Computed values

Compound, Symmetry, Theory, Density of electronic states at εF [per eV per atom]
La2MnRh2, Immm, r2SCAN meta-GGA, 0.72
Y3Ag3SbS8, R-3m, r2SCAN meta-GGA, 0.16
Ti2NbPt, Ama2, r2SCAN meta-GGA, 0.59
Gd4CoAt5, P-1, r2SCAN+rVV10, 0.14
LaAu3Ge, Cm, r2SCAN meta-GGA, 0.42
Sc3IrGa5, Amm2, r2SCAN meta-GGA, 0.33
Y2MgIr3Ga4, P-4m2, r2SCAN meta-GGA, 0.51
TlAgHgF6, P42nm, r2SCAN meta-GGA, 0.078
SrAuAl, P63/mmc, r2SCAN meta-GGA, 0.64
La3Mg3Al8, Immm, r2SCAN meta-GGA, 0.41
Ni3VTe2Se2, Cmm2, r2SCAN meta-GGA, 0.52
Pt3Ag2Au, P-3m1, r2SCAN meta-GGA, 0.40
Sr4Mg3Al, P4/mmm, r2SCAN meta-GGA, 0.77
Cu3Se4, C2/m, r2SCAN meta-GGA, 0.53
Hf3GeB, Cmcm, r2SCAN meta-GGA, 0.49
MgCuIn, P-62m, r2SCAN meta-GGA, 0.28